A (10-10)-oriented surface of Mn5Rh in P-62m (d_slab = 15.1 Å) was studied in HISS, where its density of electronic states g(E) within roughly 0.2 eV on either side of the Fermi level equals 0.488 states/eV per atom.
A (100)-oriented surface of NbRh2Zn in I4/mmm (d_slab = 4.0 Å) was studied in PBEsol, where its density of electronic states g(E) within roughly 0.2 eV on either side of the Fermi level equals 1.027 states/eV per atom.
A (10-10)-oriented surface of Ta2Co3Sn in P6_3/mmc (d_slab = 12.9 Å) was studied in r2SCAN+rVV10, where its density of electronic states g(E) within roughly 0.2 eV on either side of the Fermi level equals 1.152 states/eV per atom.
Within PBEsol, a (010)-oriented surface of Nb10C7 in C2/m (d_slab = 15.5 Å) is found to have a density of electronic states g(E) within roughly 0.2 eV on either side of the Fermi level of 0.577 states/eV per atom.
Within optPBE-vdW, a (101)-oriented surface of CaTaGe in P4/nmm (d_slab = 3.6 Å) is found to have a density of electronic states g(E) within roughly 0.2 eV on either side of the Fermi level of 1.007 states/eV per atom.
Pt2NiAg in R-3m was studied in HISS, where its density of electronic states g(E) within roughly 0.2 eV on either side of the Fermi level equals 0.323 states/eV per atom, its spin polarization near the Fermi level equals -16.63 % and its maximum atom-resolved spin moment equals 1.440 Bohr magnetons.
Within HSE06, the (11-20) surface of Mg3La2Zn3 in R3m (5.0 Å film) (remark: doubtful) is found to have a density of electronic states g(E) within roughly 0.2 eV on either side of the Fermi level of 0.545 states/eV per atom.
Within r2SCAN, a (010)-oriented surface of La2RhSn4 in Amm2 (d_slab = 11.5 Å) (remark: doubtful: the cell's symmetry or starting geometry may have kept it from a lower structure) is found to have a density of electronic states g(E) within roughly 0.2 eV on either side of the Fermi level of 0.685 states/eV per atom.
Within r2SCAN, Hf3Rh2PdGaAl2 in Amm2 is found to have a density of electronic states g(E) within roughly 0.2 eV on either side of the Fermi level of 0.432 states/eV per atom.
Within SCAN+rVV10, a (311)-oriented surface of beta1-Ni3Si (d_slab = 7.3 Å) is found to have a density of electronic states g(E) within roughly 0.2 eV on either side of the Fermi level of 0.881 states/eV per atom.
Within PBEsol, a (10-10)-oriented surface of Mn5Si in P-62m (d_slab = 11.0 Å) (remark: doubtful) is found to have a density of electronic states g(E) within roughly 0.2 eV on either side of the Fermi level of 0.939 states/eV per atom, a spin polarization near the Fermi level of -10.86 % and a maximum atom-resolved spin moment of 2.869 Bohr magnetons.
Within SOGGA, La2Ir2Pt2P3 in I-4m2 is found to have a density of electronic states g(E) within roughly 0.2 eV on either side of the Fermi level of 0.373 states/eV per atom.
Within r2SCAN, Sc4AsS3 in I4/mmm is found to have a density of electronic states g(E) within roughly 0.2 eV on either side of the Fermi level of 0.473 states/eV per atom.
Within PBEsol, ScTi2N2 in Immm is found to have a density of electronic states g(E) within roughly 0.2 eV on either side of the Fermi level of 0.533 states/eV per atom.
A (100)-oriented surface of TiPt2Cu in I4/mmm (d_slab = 5.8 Å) was studied in LDA, where its density of electronic states g(E) within roughly 0.2 eV on either side of the Fermi level equals 1.264 states/eV per atom.
Within HSE06, a (101)-oriented surface of Sc3Ru2Co in P4/mmm (d_slab = 11.9 Å) is found to have a density of electronic states g(E) within roughly 0.2 eV on either side of the Fermi level of 0.550 states/eV per atom.
Ti3N in R-3c was studied in PBEsol, where its density of electronic states g(E) within roughly 0.2 eV on either side of the Fermi level equals 0.788 states/eV per atom, its Hill shear modulus equals 85.57 GPa, its E_Hill equals 219.3 GPa, its single-crystal elastic constant C11 equals 281.5 GPa, its single-crystal elastic constant C12 equals 104.4 GPa and its single-crystal elastic constant C13 equals 110.7 GPa.
Hf2PdSi2 in C2/m was studied in PBEsol, where its density of electronic states g(E) within roughly 0.2 eV on either side of the Fermi level equals 0.402 states/eV per atom.
Within HSE06, the (100) surface of Rh5Ge3 in Pbam (8.1 Å film) is found to have a density of electronic states g(E) within roughly 0.2 eV on either side of the Fermi level of 0.505 states/eV per atom.
Within r2SCAN, a (010)-oriented surface of LaRu2B2 in Fddd (d_slab = 6.8 Å) is found to have a density of electronic states g(E) within roughly 0.2 eV on either side of the Fermi level of 0.707 states/eV per atom.
Pt3Te2 in R32 was studied in HSE06, where its density of electronic states g(E) within roughly 0.2 eV on either side of the Fermi level equals 0.258 states/eV per atom.
A (110)-oriented slab of Zr4NS (~8 Å thick ({100} of the parent tetragonal lattice)) was studied in HISS+SOC, where its density of electronic states g(E) within roughly 0.2 eV on either side of the Fermi level equals 0.679 states/eV per atom.
A (110)-oriented surface of Ru2IrSi3 in P4/mmm (d_slab = 6.3 Å) was studied in TM (remark: doubtful), where its density of electronic states g(E) within roughly 0.2 eV on either side of the Fermi level equals 0.376 states/eV per atom.
A (10-10)-oriented surface of Ca5ZnPb3 in P6_3/mcm (d_slab = 8.1 Å) was studied in r2SCAN, where its density of electronic states g(E) within roughly 0.2 eV on either side of the Fermi level equals 0.884 states/eV per atom.
Within HSE06, the (110) surface of Hf5RuRh4 in P4/mmm (7.0 Å film) is found to have a density of electronic states g(E) within roughly 0.2 eV on either side of the Fermi level of 0.390 states/eV per atom.
The (101) surface of Ir3Si in I4/mcm (8.7 Å film) was studied in r2SCAN+SOC, where its density of electronic states g(E) within roughly 0.2 eV on either side of the Fermi level equals 0.725 states/eV per atom.
Within LDA, a (110)-oriented surface of La2H5 in I4_1/amd (d_slab = 5.8 Å) is found to have a density of electronic states g(E) within roughly 0.2 eV on either side of the Fermi level of 0.346 states/eV per atom.
Mg3PtAl3Ge2 in P-62m was studied in HSE06, where its density of electronic states g(E) within roughly 0.2 eV on either side of the Fermi level equals 0.180 states/eV per atom.
Within PBEsol, TiV2N in P4/nmm is found to have a density of electronic states g(E) within roughly 0.2 eV on either side of the Fermi level of 0.761 states/eV per atom, a Hill shear modulus of 88.05 GPa, an E_Hill of 234.2 GPa, a single-crystal elastic constant C11 of 365.4 GPa, a single-crystal elastic constant C12 of 178.7 GPa and a single-crystal elastic constant C13 of 148.9 GPa.
ScZrPtPd in F-43m was studied in WC, where its density of electronic states g(E) within roughly 0.2 eV on either side of the Fermi level equals 0.868 states/eV per atom and its average band velocity magnitude at EF equals 4.444 10⁵ m/s.
A (110)-oriented surface of Rh3Pd in P4/mmm (d_slab = 7.6 Å) was studied in PBEsol (remark: doubtful), where its density of electronic states g(E) within roughly 0.2 eV on either side of the Fermi level equals 1.795 states/eV per atom.
Within HSE06, a (10-10)-oriented surface of MgScPd4Ga2 in R-3m (d_slab = 6.4 Å) is found to have a density of electronic states g(E) within roughly 0.2 eV on either side of the Fermi level of 0.383 states/eV per atom.